HSE06 ΔSCF on r2SCAN+rVV10 geometries gives an S atom (in C2H6S; bonded to H and C, and to Zn of the surface; donating an H bond to S) of reacted EtSH (bonded to the surface, from which H2S came loose) on zinc-blende ZnS(110) at one H2S per top Zn, of which 1/3 have split into SH and H (coverage = 0.82/nm2) (remark: its lab check passed, but had no case like this; the surface is metastable, as it has a lower form; other products may be lower) a S 2p3/2 core ionization energy (relative to the vacuum level of the surface with no adsorbate, calibrated using one experimental peak) of 168.35 eV and a ΔBE(S 2p3/2) vs. the substrate peak of 1.99 eV.
r2SCAN ΔSCF on r2SCAN+rVV10 geometries predicts that an S atom (in C2H5S; bonded to C, and to 3 Y of the surface) of reacted EtSH (split into C2H5S (on Y) and H (on O)) on pristine bixbyite-type Y2O3(111) (coverage = 0.52/nm2) (remark: its lab check passed, but had no case like this; other products may be lower) has a S 2p3/2 core ionization energy (relative to the vacuum level of the surface with no adsorbate, calibrated using one experimental peak) of 166.30 eV.
HSE06 ΔSCF on r2SCAN+rVV10 geometries predicts that an S atom (bonded to H and C, and to Ti of the surface; donating an H bond to O) of intact adsorbed BuSH on bare (101) surface of anatase TiO2 (coverage = 0.86/nm2) (remark: its lab check passed, but had no case like this) has a S 2p3/2 core ionization energy (relative to the vacuum level of the surface with no adsorbate, calibrated using one experimental peak) of 168.97 eV.
PBEsol ΔSCF on r2SCAN+rVV10 geometries predicts that an S atom (bonded to 2 O, and to O of the surface) of intact adsorbed SO2 on hydroxyl-covered monoclinic HfO2(-111) with OH densities of 2.3 nm⁻² (terminal) and 2.3 nm⁻² (bridging) (coverage = 0.76/nm2) (remark: its lab check passed, but had no case like this; less sure, as electrons probably drifted into a level that the hole pulls down) has a S 2p3/2 core ionization energy (relative to the vacuum level of the surface with no adsorbate, calibrated using one experimental peak) of 172.17 eV.
PBEsol ΔSCF on r2SCAN+rVV10 geometries predicts that an S atom (in a molecule with no bond to the surface; bonded to 3 O and C) of intact adsorbed MeSO3H on α-cristobalite SiO2(101) with 2.4 OSiMe3 and 2.4 OH per nm² (coverage 0.61 per nm²) (remark: its lab check passed, but had no case like this; one of several forms of this termination) has a S 2p3/2 core ionization energy (relative to the vacuum level of the surface with no adsorbate, calibrated using one experimental peak) of 173.34 eV.
PBEsol ΔSCF on r2SCAN+rVV10 geometries predicts that an S atom (bonded to H and C, and to La of the surface) of intact adsorbed EtSH on pristine (0001) facet of hexagonal-phase La2O3 (coverage = 0.83/nm2) (remark: its lab check passed, but had no case like this; at best metastable, as a reacted form is lower; a little less sure, as it converged slowly) has a S 2p3/2 core ionization energy (relative to the vacuum level of the surface with no adsorbate, calibrated using one experimental peak) of 168.50 eV.
HSE06 ΔSCF gives an added S atom (bonded to 1 Si at 2.04 Å; 0.4 Å into the amorphous SiO2 from the Si0.75Ge0.25/SiO2 interface at the channel's upper face) at a Si dangling bond (backed by one Ge, one O and one Si) with added S (charge -1; 0.2 Å into the Si0.75Ge0.25 from the Si0.75Ge0.25/SiO2 interface at the channel's upper face) in a stack of Si0.75Ge0.25(001) channel strained to Si with HfO2/SiO2 as gate dielectric (remark: atoms' shifts narrowly missed their lab check; one small model of the interface; the alloy is an ordered stand-in) a S 2p3/2 BE referenced to the Si0.75Ge0.25 VBM (calibrated to a single experimental peak) of 159.22 eV.
r2SCAN ΔSCF on HSE06 geometries gives an added S atom (bonded to 3 O at 1.50 to 1.51 Å and 1 In at 2.68 Å; 2.2 Å into the amorphous HfO2 from the interface) at an O vacancy with added S (charge +6; 2.2 Å into the amorphous HfO2 from the interface) in a stack of amorphous HfO2 on amorphous In2O3 (remark: atoms' shifts narrowly missed their lab check; one small model of the interface; includes a wider rearrangement of the stack) a XPS binding energy of S 2p3/2 from the valence-band edge of amorphous In2O3, with single-line calibration to experiment of 166.84 eV.
HSE06 ΔSCF gives an added S atom (bonded to 1 O at 1.67 Å, 1 Al at 2.32 Å, 1 Zn at 2.55 Å and 1 In at 2.64 Å; 1.4 Å into the amorphous InGa3Zn2O8 from the interface) at an O vacancy with added S (charge +2; 1.4 Å into the amorphous InGa3Zn2O8 from the interface) in a stack of amorphous Al2O3 on amorphous InGa3Zn2O8 (remark: atoms' shifts narrowly missed their lab check; one small model of the interface; includes a wider rearrangement of the stack; an unsure alignment; atoms move off their sites) a XPS binding energy of S 2p3/2 from the valence-band edge of amorphous InGa3Zn2O8, with single-line calibration to experiment of 161.53 eV.
HSE06 ΔSCF on r2SCAN+rVV10 geometries gives an S atom (bonded to H and C, and to Ge of the surface) of intact adsorbed MeSH on clean Ge(100)-p(2×2) surface with asymmetric dimers (coverage = 0.78/nm2) (remark: its lab check passed, but had no case like this; less sure, as electrons probably drifted into a level that the hole pulls down) a S 2p3/2 core ionization energy (relative to the vacuum level of the surface with no adsorbate, calibrated using one experimental peak) of 169.08 eV.
PBEsol ΔSCF on HSE06 geometries gives an added S atom (bonded to 3 Ga at 2.24 to 2.59 Å and 1 Zn at 2.27 Å; 2.6 Å into the amorphous InGaZnO4 from the interface) at an O vacancy with added S (charge 0; 2.6 Å into the amorphous InGaZnO4 from the interface) in a stack of amorphous Al2O3 on amorphous InGaZnO4 (remark: atoms' shifts narrowly missed their lab check; one small model of the interface) a XPS binding energy of S 2p3/2 from the valence-band edge of amorphous InGaZnO4, with single-line calibration to experiment of 160.41 eV.